Simulation summary

When a large monolayer island on the (100) surface of Pt [Fm-3m] (unreconstructed, Wulff shape at 0 K from the step along [010] and the step along [011]) is calculated with DFT (PBEsol) (remark: the same calculation in r2SCAN+rVV10 missed its lab check; not converged with the slab's thickness or the k-mesh; sensitive to numerical error, as the lowest step costs so little), the island aspect ratio (maximum width/minimum width) is 1.41, the total length of steps along [010], normalized to the island perimeter is 0.0 % and the total length of steps along [011], normalized to the island perimeter is 100 %.